{"formula": "bare Co(0001)", "case": "surface Co atom (bonded to 9 Co, and to 2 C of the adsorbate; 0.2 Å above the adsorbate-free surface's top heavy atom) beside reacted AlEt3 (split into C4H10Al (on Co) and C2H5 (on Co)), coverage 1.19 per nm²", "xc": "r2SCAN+rVV10", "remark": "other products may be lower", "shortest Co–Co bond length [Å]": 2.48, "longest Co-Co bond distance [Å]": 2.52, "shortest Co–C_ads bond distance [Å]": 2.16, "longest Co–C(ads) bond length [Å]": 2.36}